Calculated properties

| Formula | Space group | System | Theory | Density of states within about 0.4 eV of the Fermi level [states/eV per atom] |
|---|---|---|---|---|
| copper monoxide | R-3m | same cell size and shape as NiO | DFT (PBE) | 0.734 |